First-principles data

When a nitrogen dopant on an oxygen site (N_O) in Cu2MgO4 (#88) is calculated with HSE, the transition level above valence band (+1/0) is 0.89 eV and the transition level below conduction band (+1/0) is 1.23 eV.
When interstitial zirconium diffusion in SiC (silicon carbide) (#186) (4H, net charge +4) is calculated with r²SCAN, the migration barrier (within the (0 0 1) plane) is 1.76 eV and the upper bound on the migration barrier (in all three dimensions) is 3.13 eV.
When Ba2NiO4 (I4/mmm) is calculated with r²SCAN, the magnetisation is 0.085 T and the spin polarisation at Fermi level is -65 %.
When a random solid solution of TiSSe (#164) is calculated with r2SCAN+rVV10, the formation energy is -1.41 eV/atom.
We ran r2SCAN+rVV10 on the (100) surface of rock-salt LaAs (Fm-3m) (ending in LaAs over LaAs) and found that its work function is 3.85 eV.
When a random solid solution of GdxSc1−xAlO3 (x = 0.125) (#62) is calculated with r²SCAN, the formation energy is -3.56 eV/atom.
When a gallium antisite on the aluminum site (Ga_Al) in ordered Ga0.25Al0.75N (#31) (4b (0.25 0.33 0.5), allowed μi giving the lowest defect E_form) is calculated with r2SCAN with HSE06 band edges, the formation energy with Fermi level in mid gap is 0.10 eV.
When Sr on Ba's site in NiAs-type BaO (P63/mmc) is calculated with r2SCAN with HSE06 band edges, the emission width at 300 K (electron capture at charge +1) is 0.54 eV.
We ran r²SCAN on the vacancy-boron pair (V_N–B_Al) in AlN (aluminum nitride) (remark: B_Al–v_N can rearrange into a lower defect) and found that its metastable transition level above valence band (-1/-2) is 4.95 eV.
We ran HSE on a fluorine dopant on a sulfur site (F_S) in Mg2ZnSeS2 (#36) (remark: further charges may be stable) and found that its transition level above valence band (+1/-1) is 2.97 eV and its transition level below conduction band (+1/-1) is 0.84 eV.
When interstitial nitrogen diffusion in ordered In0.5Ga0.5As (ordered zinc-blende, net charge 0, unpaired electrons: 1) is calculated with RPA+ on HSE06's orbitals (remark: In r2SCAN, at the highest saddle, a mostly filled level lies 0.45 eV above the host's conduction edge, so with that method's gap the defect may not hold this charge there; The program warned of gap_may_close and lost_moment), the migration barrier (within the (0 0 1) plane) is 0.78 eV.
When a hafnium interstitial (Hf_i) in HfOS (hafnium oxysulfide) (#198) (defect formation energy minimized over growth conditions) is calculated with r2SCAN with HSE06 band edges (remark: further charges may be stable), the formation energy with Fermi level at valence band top (charge -4) is 23.94 eV.
We ran r²SCAN on the (101) surface of NaLuP2S6 (#2) (top layer S, then S and S, from the bulk band edges) and found that its electron affinity is 3.35 eV.
We ran HSE on the (100) surface of Rh2S3 (rhodium sesquisulfide) (#60) (top layer S, then Rh, from the bulk band edges) and found that its electron affinity is 4.47 eV.
When the (11-2) surface of SrGe(PO4)2 (#12) (top layer O, then O and 2 O, from the bulk band edges) is calculated with r²SCAN, the electron affinity is 2.95 eV.
We ran r²SCAN on the (110) surface of Sr2MnNbO6 (I4/m) (ending in O over MnNbO2 and, on the other side, ending in Sr2O2 over O) and found that its mean surface energy is 1.12 J/m² and its mean tensile surface stress averaged over directions is 1.7 N/m.
We ran r2SCAN+U on Ba2MnTeO6 (#225) and found that its calculated least direct gap is 1.56 eV and its calculated band gap with spin-orbit coupling is 1.57 eV.
We ran r2SCAN+rVV10 with HSE06 band edges on I on Se's site in Ga7Se10 (R32) (site 9d at 0.59 0 0) (remark: further charges may be stable) and found that its emission width at 300 K (hole capture at charge -1) is 0.46 eV.
When the (11-20) surface of Ca4RuO6 (#167) (top layer Ca2O2, then Ca) is calculated with r²SCAN, the tensile surface stress averaged over directions is -0.5 N/m.
When interstitial aluminum diffusion in TiO2 (titania) (rutile, triply positive) is calculated with RPA+ on r2SCAN's orbitals (remark: this method missed its lab check), the migration barrier (along [0 0 1]) is 0.32 eV.
We ran r²SCAN on a random solid solution of VxNb1−xPt2 (x = 0.5) (#71) and found that its volume is 15.2 Å³/atom.
When a random solid solution of HgxMg1−xTe (x = 0.486) (#216) is calculated with HSE, the calculated band gap is 1.47 eV.
When the (110) surface of Ni2Mn3O8 (#12) (top layer O, then O and Ni) is calculated with r2SCAN+U, the surface energy is 1.44 J/m2.
We ran r²SCAN on the (010) surface of CuMg4O5 (#12) (top layer CuMg4O5, then CuMg4O5, from the bulk band edges) and found that its electron affinity is 2.98 eV.